{"compound": "AlGa2AuIr2Ti3", "space_group": "Amm2, orthorhombic", "method": "SevenNet-0 (machine-learned potential)", "remark": "without LO-TO splitting", "highest Γ-point phonon frequency [cm⁻¹]": 304}
{"compound": "SnSi7", "space_group": "Amm2, orthorhombic", "method": "DFT (PBEsol)", "remark": "without LO-TO splitting", "highest Γ-point phonon frequency [cm⁻¹]": 486}